{"formula": "Ti2TaB6", "sg": "P-31m", "case": "neutral Ta vacancy, 54-atom cell, from the pure elements", "xc": "rMS-RPBEl", "remark": "doubtful: it includes the strain energy of another functional's geometry", "defect formation energy [eV]": 2.77}
{"formula": "monoclinic As4La2ScZr", "sg": "P2/m, No. 10", "case": "neutral Zr vacancy, 32-atom cell, μ_i = μ_i(pure element)", "xc": "PET-MAD-S 1.6 (machine-learned potential)", "defect formation energy [eV]": 4.30}
{"formula": "monoclinic Al3Ga3N5P", "sg": "Cm, No. 8", "case": "neutral Al on the Ga site (site 1 of 3), 36-atom cell, μ_i = μ_i(pure element)", "xc": "r²SCAN+SOC", "remark": "doubtful: it includes the strain energy of another functional's geometry", "defect formation energy [eV]": -1.46}
{"formula": "VAu6Ag", "sg": "P4/mmm", "case": "neutral Au vacancy (next to 4 Ag and 8 Au), 32-atom cell, from the pure elements", "xc": "HSE", "remark": "doubtful: it includes the strain energy of another functional's geometry", "defect formation energy [eV]": -0.22}
{"formula": "triclinic Al9Mo2Ni", "sg": "P1, No. 1", "case": "neutral Al vacancy (site 5 of 5), 36-atom cell, μ_i = μ_i(pure element)", "xc": "r²SCAN+rVV10", "defect formation energy [eV]": 2.33}
{"formula": "rhombohedral Mg3Pd4Sb", "sg": "R-3m, No. 166", "case": "neutral Sb vacancy, 32-atom cell, μ_i = μ_i(pure element)", "xc": "rVV10", "remark": "doubtful: it includes the strain energy of another functional's geometry", "defect formation energy [eV]": 1.39}
{"formula": "rhombohedral Hf2N2Zr", "sg": "R3m, No. 160", "case": "neutral Hf vacancy (site 2 of 2), 35-atom cell, μ_i = μ_i(pure element)", "xc": "HSE", "remark": "doubtful: it includes the strain energy of another functional's geometry", "defect formation energy [eV]": 3.24}
{"formula": "trigonal MgS5Se3Zn7", "sg": "P3m1, No. 156", "case": "neutral Se vacancy (site 2 of 3), 48-atom cell, μ_i = μ_i(pure element)", "xc": "r²SCAN+rVV10", "defect formation energy [eV]": 3.59}
{"formula": "hexagonal ordered W0.25Mo0.75S2", "sg": "P-6m2, No. 187", "case": "neutral Mo vacancy (site 2 of 2), 48-atom cell, μ_i = μ_i(pure element)", "xc": "rev-vdW-DF2", "defect formation energy [eV]": 6.73}
{"formula": "trigonal Al3Au2Hf3Ir", "sg": "P31m, No. 157", "case": "neutral Hf on the Au site, 27-atom cell, μ_i = μ_i(pure element)", "xc": "HSE", "remark": "doubtful: it includes the strain energy of another functional's geometry", "defect formation energy [eV]": 3.96}
{"formula": "tetragonal Mo2NbV5", "sg": "I4/mmm, No. 139", "case": "neutral Nb vacancy, 32-atom cell, μ_i = μ_i(pure element)", "xc": "HSE", "remark": "doubtful: it includes the strain energy of another functional's geometry", "defect formation energy [eV]": 2.77}
{"formula": "monoclinic As6Ga7P", "sg": "Cm, No. 8", "case": "neutral Ga vacancy (site 6 of 7), 42-atom cell, μ_i = μ_i(pure element)", "xc": "BLYP", "remark": "doubtful: it includes the strain energy of another functional's geometry", "defect formation energy [eV]": 2.23}